Simulation summary

[rev-vdW-DF2] Al(C₂H₅)F* on Al-terminated D0₂₃ (tI16) ZrAl₃(110): length of the Al–F bond in the adsorbed state = 1.87 angstrom